Within r2SCAN+rVV10, a top Sr atom (originally bonded to 7 F) carrying 1 OCH3 (the surface has 1 F fewer) on (111) surface of SrF2 (surface unit cell of 1.29 nm²) is found to have an atoms-in-molecules (AIM) Bader charge of Sr of 1.71 e, a sum of the Bader charges of the ligands of -0.83 e, a Δz of the Sr atom (positive outward) of 0.00 angstrom, a bond length from the Sr atom to its nearest bonded surface atom of 2.48 angstrom and a CN of Sr to the surface (remaining bonds, excluding ligands) of 6.